Computed values

HSE06 on r2SCAN geometries predicts that Si on Al's site at the intrinsic stacking fault on (111) in AlAs in F-43m (charge +1) (remark: not checked against measurements) has a segregation energy (on the site nearest the fault plane, negative if bound, from the side of the polar fault on which the guest's energy is lower) of 0.039 eV and a segregation energy (on the lowest site near the fault, negative if bound, from the side of the polar fault on which the guest's energy is lower) of 0.006 eV.
PBEsol on r2SCAN geometries predicts that Te on Nb's site at the coherent twin boundary on (112) in Nb in Im-3m (after sliding sideways from the ideal structure) (remark: not checked against measurements; the reference site may not be converged) has a segregation energy (on the site nearest the fault plane, negative if bound) of -0.094 eV.
RPBE on rescaled rev-vdW-DF2 geometries gives the Mo(100) slab with a single Ga-for-Mo substitution at 1.4 Å depth (remark: the same calculation in rev-vdW-DF2 missed its lab check on pure metals; reference state: run without spin, though it may be magnetic) a segregation energy (from the like site 4.6 Å deep, negative if this site is favored) of 0.07 eV.
HSE06 on r2SCAN geometries predicts that Ge substituting for In at the (110) antiphase boundary in InAs in F-43m, No. 216 (translated along the interface relative to the ideal geometry, total charge +1) (remark: not checked against measurements; the reference site may not be converged) has a segregation energy (on the site nearest the fault plane, negative if bound) of -0.403 eV.
r2SCAN (VASP) gives Zn on Ru's site at the intrinsic stacking fault on (111) in Ru in Fm-3m (remark: not checked against measurements; the reference site may not be converged) a segregation energy (on the site nearest the fault plane, negative if bound) of 0.367 eV and a segregation energy (on the lowest site near the fault, negative if bound) of -0.084 eV.
HSE06 on r2SCAN geometries gives substitutional As solute on the Se site at a coherent (111) twin boundary in ZnSe in F-43m, No. 216 (rotation-type twin, total supercell charge -1) (remark: not checked against measurements) a segregation energy (on the site nearest the fault plane, negative if bound, from the side of the polar fault on which the guest's energy is lower) of 0.017 eV and a segregation energy (on the lowest site near the fault, negative if bound, from the side of the polar fault on which the guest's energy is lower) of 0.004 eV.
RPBE on r2SCAN geometries predicts that Zn on Re's site at the I2 stacking fault on (0001) in Re in P63/mmc (remark: not checked against measurements; the reference site may not be converged) has a segregation energy (on the site nearest the fault plane, negative if bound) of 0.104 eV and a segregation energy (on the lowest site near the fault, negative if bound) of -0.004 eV.
r2SCAN predicts that Cd on Zn's site at the coherent twin boundary on (111) in ZnTe in F-43m (a rotation twin, charge 0) (remark: not checked against measurements) has a segregation energy (on the site nearest the fault plane, negative if bound) of -0.015 eV and a change in the fault energy per 1% of sites (estimated for a dilute random solution) of -0.1 mJ/m².
r2SCAN+rVV10 on rescaled rev-vdW-DF2 geometries gives the Sb_Ir defect 0.8 Å beneath the Si-terminated (011) surface of IrSi (lattice constants ordered b < a < c, antimony displaced from the site upon relaxation) (remark: the same calculation in rev-vdW-DF2 missed its lab check on pure metals; metastable, as the impurity lies lower away from the site; reference state: a whole plane shifted sideways, so it may depend on the slab's size; reference state: metastable, as a structure with a displaced host atom lies lower) a segregation energy (from the like site 3.5 Å deep, negative if this site is favored) of -2.18 eV.
r2SCAN gives the Pt vacancy at the coherent twin boundary on (111) in Pt in Fm-3m (remark: not checked against measurements) a segregation energy (on the site nearest the fault plane, negative if bound) of 0.083 eV and a segregation energy (on the lowest site near the fault, negative if bound) of -0.036 eV.
PBEsol on r2SCAN geometries gives Te on W's site at the top of the slip by 1/2[1-11] on (110) in W in Im-3m (remark: not checked against measurements) a segregation energy (on the site nearest the fault plane, negative if bound) of -1.285 eV.
HSE06 on r2SCAN geometries predicts that As substituting for N at the I1 intrinsic stacking fault on (0001) in InN in P6$_{3}$mc, No. 186 (charge state 0) (remark: not checked against measurements) has a segregation energy (on the site nearest the fault plane, negative if bound) of -0.098 eV.
PBEsol on r2SCAN geometries gives interstitial hydrogen at a coherent (111) twin boundary in GaSb in F-43m, No. 216 (rotation-type twin, total supercell charge +1) (remark: not checked against measurements) a segregation energy (on the lowest site in the fault, negative if bound, from the side of the polar fault on which the guest's energy is lower) of -0.065 eV.
HSE06 on r2SCAN geometries (VASP) gives substitutional B on the C site at the (4,1) stacking fault on the (0001) plane in SiC in P6$_{3}$mc, No. 186 (4H polytype, Zhdanov symbol read towards the Si-terminated face, charge state q = -1) (remark: not checked against measurements; uncertain by about 0.005 eV from the potential step across the fault) a segregation energy (on the site nearest the fault plane, negative if bound, from the bulk's cubic site, from the side of the polar fault on which the guest's energy is lower) of 0.031 eV and a segregation energy (on the lowest site near the fault, negative if bound, from the bulk's cubic site, from the side of the polar fault on which the guest's energy is lower) of -0.063 eV.
BEEF-vdW on rescaled rev-vdW-DF2 geometries gives the N_Co defect 0.1 Å beneath the Co/Si-terminated (100) surface of CoSi (N moves off-site on relaxation) (remark: the same calculation in rev-vdW-DF2 missed its lab check on pure metals) a segregation energy (from the like site 4.3 Å deep, negative if this site is favored) of -2.95 eV.
r2SCAN (VASP) predicts that interstitial sodium at a coherent (111) twin boundary in Si in Fd-3m, No. 227 (charge state +1) (remark: not checked against measurements) has a segregation energy (on the lowest site in the fault, negative if bound) of -0.722 eV.